{"compound": "Ta", "space_group": "Im-3m", "system": "free-standing 0.98 nm diameter [111] nanowire, 12 atoms per repeat", "method": "r²SCAN", "remark": "magnetic here, unlike the bulk, perhaps spuriously; functionals differ widely on its moments", "density of states at the Fermi level [states/(eV atom)]": 0.835}
{"compound": "rhodium metal", "space_group": "Fm-3m", "system": "freestanding 0.76-nm-thick (100)-oriented thin film, 4 atomic layers, with 6.9 O atoms/nm² adsorbed in an ordered layer on the top face", "method": "PBEsol on rescaled r²SCAN geometries", "density of states at the Fermi level (per atom of the conductor) [states/(eV atom)]": 1.72}
{"compound": "dimolybdenum nitride", "space_group": "I4_1/amd", "system": "random vacancies on the Mo sublattice, 6.2 per 100 lattice sites, or 9% of the Mo sites", "method": "LDA on PBEsol geometries", "remark": "the perfect host distorts too; even the perfect host changes shape in PBEsol, so it may not keep this structure", "density of states at the Fermi level [states/(eV atom)]": 0.49}
{"compound": "ditungsten nitride", "space_group": "I4_1/amd", "system": "randomly distributed substitutional Cl on N sites, 12.0 per 100 lattice sites, or 36% of the N sites", "method": "LDA on PBEsol geometries", "remark": "the lattice partly rebuilt itself on relaxing; a cell changed shape, which a film might not allow; not fully relaxed", "density of states at the Fermi level [states/(eV atom)]": 0.49}
{"compound": "copper dialuminide", "space_group": "I4/mcm", "system": "freestanding 1.98-nm-thick (110)-oriented thin film, 19 atomic layers, both faces Al-terminated and cut 0.77 Å above the next Cu layer", "method": "r²SCAN", "density of states at the Fermi level [states/(eV atom)]": 0.365}
{"compound": "NiAl", "space_group": "Pm-3m", "system": "free-standing 4.05 nm thick (110) film, 20 atomic layers", "method": "PBEsol on rescaled r²SCAN geometries", "density of states at the Fermi level [states/(eV atom)]": 0.418}
{"compound": "Ta2N", "space_group": "P-3m1", "system": "randomly placed Ta vacancies, 6.1 per 100 lattice sites, or 9% of the Ta sites", "method": "r²SCAN on PBEsol geometries", "density of states at the Fermi level [states/(eV atom)]": 0.36}
{"compound": "Ir35Al65 with an amorphous structure", "system": "melt-quenched", "method": "GGA-PBEsol", "remark": "a learned potential made the glass", "density of states at the Fermi level [states/(eV atom)]": 0.32}
{"compound": "aluminum", "space_group": "Fm-3m", "system": "N atoms randomly occupying interstitial sites, 5.8 per 100 lattice sites", "method": "GGA-PBEsol", "density of states at the Fermi level [states/(eV atom)]": 0.38}
{"compound": "cobalt disilicide", "space_group": "Fm-3m", "system": "freestanding 1.23-nm-thick (111)-oriented thin film, 12 atomic layers, both faces Si-terminated and cut 0.77 Å above the next Co layer, with 8.2 Cl atoms/nm² adsorbed in an ordered layer on the top face", "method": "r²SCAN", "density of states at the Fermi level (per atom of the conductor) [states/(eV atom)]": 0.386}
{"compound": "hafnium monosilicide", "space_group": "Pnma", "system": "antisite mixing between the sublattices, long-range order parameter 0.75, where 1 is ordered and 0 random", "method": "LDA on PBEsol geometries", "remark": "the lattice partly rebuilt itself on relaxing; a cell changed shape, which a film might not allow", "density of states at the Fermi level [states/(eV atom)]": 0.49, "energy above the perfect crystal [eV/atom]": 0.342}
{"compound": "titanium disilicide", "space_group": "Fddd", "system": "random vacancies on the Ti sublattice, 2.9 per 100 lattice sites, or 9% of the Ti sites", "method": "GGA-PBEsol", "density of states at the Fermi level [states/(eV atom)]": 0.38}
{"compound": "elemental silver", "space_group": "Fm-3m", "system": "isolated [100] nanowire with a diameter of 0.46 nm, made, 4 atoms per repeat", "method": "RPBE on rescaled r²SCAN geometries", "density of states at the Fermi level [states/(eV atom)]": 0.656}
{"compound": "iridium", "space_group": "Fm-3m", "system": "isolated [110] nanowire with a diameter of 1.24 nm, made, 23 atoms per repeat", "method": "RPBE on rescaled r²SCAN geometries", "remark": "functionals differ widely on its moments; its moments gain little, and may vanish with more k-points", "density of states at the Fermi level [states/(eV atom)]": 1.49}
{"compound": "platinum", "space_group": "Fm-3m", "system": "freestanding 2.26-nm-thick (111)-oriented thin film, 10 atomic layers", "method": "RPBE on rescaled PBEsol geometries", "density of states at the Fermi level [states/(eV atom)]": 2.39}
{"compound": "nickel monosilicide", "space_group": "Pnma", "system": "isolated [001] nanowire with a diameter of 0.74 nm, made, 20 atoms per repeat, as Ni10Si10", "method": "RPBE on rescaled r²SCAN geometries", "remark": "partly reconstructed from the ideal cut", "density of states at the Fermi level [states/(eV atom)]": 0.610}
{"compound": "Co", "space_group": "Fm-3m", "system": "free-standing 0.52 nm thick (100) film, 3 atomic layers", "method": "r²SCAN on rescaled PBEsol geometries", "density of states at the Fermi level [states/(eV atom)]": 0.735}
{"compound": "titanium trialuminide", "space_group": "I4/mmm", "system": "random vacancies on the Ti sublattice, D022 structure, 3.1 per 100 lattice sites, or 12% of the Ti sites", "method": "r²SCAN on PBEsol geometries", "density of states at the Fermi level [states/(eV atom)]": 0.40}
{"compound": "rhodium silicide", "space_group": "Pnma", "system": "O atoms randomly occupying interstitial sites, 3.0 per 100 lattice sites", "method": "LDA on PBEsol geometries", "remark": "many defects may have changed form on relaxing", "density of states at the Fermi level [states/(eV atom)]": 0.33}
{"compound": "osmium", "space_group": "P6_3/mmc", "system": "isolated [10-10] nanowire with a diameter of 0.48 nm, made, 6 atoms per repeat", "method": "r²SCAN", "remark": "magnetic here, unlike the bulk, perhaps spuriously", "density of states at the Fermi level [states/(eV atom)]": 0.783}
{"compound": "tantalum mononitride", "space_group": "P-6m2", "system": "freestanding 1.27-nm-thick (10-10)-oriented thin film, 10 atomic layers, unlike faces with the top one Ta-terminated", "method": "r²SCAN", "remark": "a slightly lower magnetic state may exist", "density of states at the Fermi level [states/(eV atom)]": 0.340}
{"compound": "Al3Ir", "space_group": "P63/mmc", "system": "randomly placed Al atoms on Ir sites, 6.2 per 100 lattice sites, or 25% of the Ir sites", "method": "r²SCAN on PBEsol geometries", "remark": "the perfect host distorts too; the lattice partly rebuilt itself on relaxing; a cell changed shape, which a film might not allow", "density of states at the Fermi level [states/(eV atom)]": 0.26}
{"compound": "trivanadium silicide", "space_group": "Pm-3n", "system": "randomly distributed substitutional Si on V sites, 6.2 per 100 lattice sites, or 8% of the V sites", "method": "r²SCAN on PBEsol geometries", "density of states at the Fermi level [states/(eV atom)]": 0.84}
{"compound": "gold", "space_group": "Fm-3m", "system": "isolated [100] nanowire with a diameter of 0.47 nm, made, 4 atoms per repeat", "method": "r²SCAN", "density of states at the Fermi level [states/(eV atom)]": 0.630}